First-principles data

| Compound | Symmetry | System | Functional | Remark | Result |
|---|---|---|---|---|---|
| amorphous SiO2 of low density | - | one CO molecule, at one cell's lowest site, centred 3.34 Å from the nearest atom of the undisturbed glass, closest contact C to O 3.10 Å | rev-vdW-DF2 on r2SCAN+rVV10 geometries | not checked against measurements; the glass is a bond-switching model | ΔE_sol (free gas → dissolved state, negative if exothermic) -0.27 eV |
| tetragonal Ti2N (dititanium nitride) | P42/mnm, No. 136 | Pt(Ti) center, rich limits from the elemental reference phases or the onset of spontaneous vacancy formation, neglecting secondary compound phases | PBEsol on r2SCAN geometries | not checked against measurements | dissolution energy of Pt from bulk Pt (Ti-rich) 2.84 eV; dissolution energy of Pt from bulk Pt (N-rich) 0.63 eV |
| interstitial Al atom in amorphous hydrogenated silicon carbonitride, a-SiCN:H, containing 21 at.% H | - | q = +2 e, Fermi level in mid-gap, arithmetic mean over the global-minimum sites of the cells | HSE06 on r2SCAN geometries | not checked against measurements; the glass is a bond-switching model; the guest binds to a flaw of the glass in some cells; charge or spin leaves the guest in some cells; the glass settled further in some cells | formation energy with μ_Al set to the energy of an isolated Al atom -3.59 eV |
| Pd | Fm-3m | N trapped at a vacancy, N next to 5 Pd, including the vacancy's formation, N taken from NH3 with release of H2 | r²SCAN | not checked against measurements; run without spin, though r2SCAN would give the crystal moments | dissolution energy neglecting zero-point vibrations 3.14 eV; E_sol (with ZPE) 2.71 eV |
| amorphous AlN | - | one N2 molecule, at one cell's lowest site, centred 2.27 Å from the nearest atom of the undisturbed glass, closest contact N to Al 2.11 Å | rev-vdW-DF2 on r2SCAN+rVV10 geometries | not checked against measurements; a learned potential made the glass; for the intact gas, which may also react with the glass; the gas is partly an ion, which semilocal DFT favours | ΔE_sol (free gas → dissolved state, negative if exothermic) 2.90 eV |
| interstitial Sb in amorphous WN | - | largest-void insertion with ionic relaxation, mean of the per-site values | RPBE on r2SCAN geometries | not checked against measurements; a learned potential made the glass; the glass settled further at some sites | solution energy with respect to elemental bulk Sb 2.08 eV |
| tetragonal CuAl2 (copper dialuminide) | I4/mcm, No. 140 | bromine trapped by the aluminum vacancy, Br with 6 Al and 4 Cu neighbors, incl. Al vacancy formation, μ_Br from HBr with H2 as product, μ_Al from pure Al | r2SCAN+rVV10 on rescaled r2SCAN geometries | not checked against measurements | dissolution energy neglecting zero-point vibrations 2.28 eV; dissolution energy with r2SCAN zero-point correction 2.28 eV |
| orthorhombic TiSi2 (titanium disilicide) | Fddd, No. 70 | oxygen trapped by the titanium vacancy, O coordination: 2 Si, incl. E_f(V_Ti) vs. elemental Ti, O source: O2 gas | RPBE on rescaled r2SCAN geometries | not checked against measurements | dissolution energy neglecting zero-point vibrations 1.76 eV; dissolution energy with r2SCAN zero-point correction 1.79 eV |
| VN | P-6m2 | Co on V's site | PBEsol on r2SCAN geometries | not checked against measurements | dissolution energy of Co with elemental bulk Co and V as reference states 3.48 eV |
| organosilicate glass (SiCOH) with two methyl groups to three Si (modelled as Si27C18O45H54) | - | one triplet O2 molecule, at one cell's lowest site, centred 2.36 Å from the nearest atom of the undisturbed glass, closest contact O to H 2.52 Å | rev-vdW-DF2 on r2SCAN+rVV10 geometries | not checked against measurements; the glass is a bond-switching model; the search can miss sites where the gas takes an electron or reacts | ΔE_sol (free gas → dissolved state, negative if exothermic) -0.13 eV |
| interstitial Ge in amorphous TiN | - | largest-void insertion with ionic relaxation, mean of the per-site values | r²SCAN | not checked against measurements; a learned potential made the glass; the glass settled further at some sites | solution energy with respect to elemental bulk Ge 1.40 eV |
| a-SiCN:H with 21 at.% H (modeled as Si46N32C26H28) | - | one CH4 molecule, lowest-energy site in one cell, centered 2.3 Å from the nearest atom of the pristine glass, shortest H–H contact 1.98 Å | r2SCAN+rVV10 | not checked against measurements; the glass is a bond-switching model; for the intact gas, which may also react with the glass | ΔE_sol (free gas → dissolved state, negative if exothermic) -0.12 eV; zero-point energy correction to the solution energy 0.07 eV |